Formula  Symmetry  System  Functional  Result
TaRhAu₂  P4/mmm, No. 123  lattice fixed to that of TaRhNi₂  DFT (PBEsol)  DOS within ~0.2 eV of E_F 1.117 states/eV per atom; mean carrier speed at the Fermi energy 2.655 10⁵ m/s; intraband plasma frequency ω_p (isotropic average) 4.998 eV; intraband plasma energy for polarisation parallel to the basal plane 4.986 eV; ħω_p,c 5.022 eV; product of resistivity and electron mean free path, averaged over directions 7.499 10⁻¹⁶ Ω m²
Zn₂Si₂P₃Sb  C2, No. 5  -  r²SCAN0  computed bandgap 2.36 eV